According to r²SCAN+rVV10, Ca6Pb2NCl in Fm-3m, no. 225 has a Ca–N nearest-neighbor distance of 2.35 Å, a Ca–Cl nearest-neighbor distance of 2.72 Å and a Ca–Pb nearest-neighbor distance of 3.59 Å.
At the r²SCAN+rVV10 level, AuGe2Te4 in P-42m, no. 111 shows an Au–Te nearest-neighbor distance of 2.69 Å and a Ge–Te nearest-neighbor distance of 2.70 Å.
According to r²SCAN+rVV10, Rb3AgU2Se6 in C2/m has a U–Se nearest-neighbor distance of 2.84 Å, an Ag–Se nearest-neighbor distance of 2.95 Å and a Rb–Se nearest-neighbor distance of 3.35 Å.
According to r2SCAN, the thallium lead ruthenium fluoride Tl2PbRuF8 in P2/m, no. 10 has a Ru–F nearest-neighbor distance of 1.87 Å, a Pb–F nearest-neighbor distance of 2.47 Å and a Tl–F nearest-neighbor distance of 2.61 Å.
At the r2SCAN level, intermetallic Hf3NbV8 in R3m, no. 160 shows a shortest V–V distance of 2.55 Å, a Hf–V nearest-neighbor distance of 2.96 Å and a Nb–V nearest-neighbor distance of 2.98 Å.
According to r2SCAN, intermetallic CaCuZn6 in P4/mmm, no. 123 has a shortest Zn–Zn distance of 2.45 Å, a Cu–Zn nearest-neighbor distance of 2.46 Å and a Ca–Zn nearest-neighbor distance of 3.16 Å.
According to r2SCAN, AcIO5 in C2/c, no. 15 has an I–O nearest-neighbor distance of 1.81 Å and an Ac–O nearest-neighbor distance of 2.43 Å.
According to r2SCAN, the lanthanum rhodium gold carbide La6RhAu2C in P21/c, no. 14 has a La–C nearest-neighbor distance of 2.63 Å, a La–Rh nearest-neighbor distance of 2.85 Å and a La–Au nearest-neighbor distance of 3.12 Å.
According to r²SCAN+rVV10, Tl3PuSb2Te6 in C2/m has a Sb–Te nearest-neighbor distance of 3.06 Å, a Pu–Te nearest-neighbor distance of 3.13 Å and a Tl–Te nearest-neighbor distance of 3.39 Å.
According to r2SCAN, the strontium magnesium platinum silicide Sr2MgPt3Si4 in P-4m2, no. 115 has a Pt–Si nearest-neighbor distance of 2.45 Å, a Mg–Si nearest-neighbor distance of 2.61 Å and a Sr–Si nearest-neighbor distance of 3.25 Å.
According to r²SCAN+rVV10, BaB2S4 in R-3c, no. 167 has a B–S nearest-neighbor distance of 1.79 Å and a Ba–S nearest-neighbor distance of 3.14 Å.
At the r2SCAN level, intermetallic Zr2Pd4In3 in P-3m1, no. 164 shows a Zr–Pd nearest-neighbor distance of 2.73 Å and a Pd–In nearest-neighbor distance of 2.77 Å.
According to r²SCAN+U, NaIn2WF8 in C2/m has a W–F nearest-neighbor distance of 1.95 Å, an In–F nearest-neighbor distance of 2.21 Å and a Na–F nearest-neighbor distance of 2.28 Å.
According to r2SCAN, Sr2SiN2 in Cmce has a Si–N nearest-neighbor distance of 1.71 Å and a Sr–N nearest-neighbor distance of 2.58 Å.
At the r2SCAN level, ordered Sr2Ge0.5Si0.5 in R-3m, no. 166 shows a Sr–Si nearest-neighbor distance of 3.30 Å and a Sr–Ge nearest-neighbor distance of 3.31 Å.
At the r²SCAN+rVV10 level, K2CdZr(C2O4)4·8H2O in I-4, no. 82 shows a H–O nearest-neighbor distance of 0.97 Å, a C–O nearest-neighbor distance of 1.23 Å, a Zr–O nearest-neighbor distance of 2.18 Å, a Cd–O nearest-neighbor distance of 2.34 Å and a K–O nearest-neighbor distance of 2.68 Å.